Calculated properties

Q: What does rVV10 give for WSnSe3Te [P3m1]?
A: The ΔE$_{f}$ is -0.14 eV per atom.

Q: What does rVV10 give for SrPbZn2O2S2 [P3m1]?
A: The ΔE$_{f}$ is -1.54 eV per atom.

Q: What does TM give for orthorhombic Y$_{2}$Ag$_{3}$Pt$_{3}$P$_{2}$ [Fmm2, no. 42]?
A: The ΔE$_{f}$ is -0.59 eV per atom.

Q: What does r2SCAN+D3(BJ) give for orthorhombic BiSb$_{3}$Se$_{6}$ [Pmn2$_{1}$, no. 31]?
A: The ΔE$_{f}$ is -0.32 eV per atom.